Computed values

- YTa2NbO6 (Cmcm): DFT-r2SCAN mean atomic volume 12.7 Å³/atom
- Mo<sub>4</sub>Ge<sub>3</sub>Si (R3, rhombohedral), spin-orbit: if heavy: anisotropic Eliashberg theory in r2SCAN anisotropic Eliashberg T<sub>c</sub> (r2SCAN, with any spin-orbit correction) 9.8 K
- Be<sub>2</sub>(BO<sub>3</sub>)(OH)·H<sub>2</sub>O (P1, triclinic): r2SCAN+rVV10 mean atomic volume 8.1 Å³/atom
- Ag3VO4 (I-42m): DFT-r2SCAN volumetric mass density 5.99 g/cm3, E<sub>hull</sub> (compound itself excluded from the hull) 38 meV atom⁻¹
- ScTiN2 (C2/m): DFT-r2SCAN formation energy per atom -2.05 eV atom⁻¹
- Mg<sub>2</sub>LuS<sub>3</sub> (P-3m1, trigonal): DFT-r2SCAN mean atomic volume 18.2 Å³/atom
- BaRb<sub>5</sub>CsSi<sub>8</sub>O<sub>20</sub> (P1, triclinic): DFT-HSE06 calculated bandgap 5.92 eV
- In8(BH4)I7 (F-43m): r2SCAN+rVV10 volumetric mass density 4.69 g/cm3, cohesion energy 2.66 eV atom⁻¹
- Y<sub>4</sub>Ba<sub>3</sub>O<sub>9</sub> (R3, rhombohedral): DFT-PBEsol incompressibility 112 GPa
- NaLiZrWN4 (Pc): DFT-r2SCAN calculated minimum direct band gap 3.27 eV
- VO<sub>5</sub>P (P4/n, tetragonal): r2SCAN+U calculated minimum direct band gap 2.46 eV
- WRhPt (Imm2), spin-orbit: if heavy: Ziman's formula (on r2SCAN's electron-phonon coupling, with PBEsol's spin-orbit correction) phonon-limited TCR at 300 K (r2SCAN, including any SOC correction) 0.359 % per K
- Os<sub>6</sub>V<sub>2</sub>C (P-3m1, trigonal): DFT-r2SCAN shear modulus of elasticity 226 GPa, Young's modulus E 565 GPa
- Sc3C4 (I4/m), (001) surface: DFT-PBEsol surface energy σ 1.83 J/m2
- Zr<sub>5</sub>YO<sub>12</sub> (P1, triclinic): DFT-r2SCAN incompressibility 197 GPa
- ZnMgO<sub>2</sub> (Pmc2<sub>1</sub>, orthorhombic): DFT-r2SCAN mean atomic volume 11.8 Å³/atom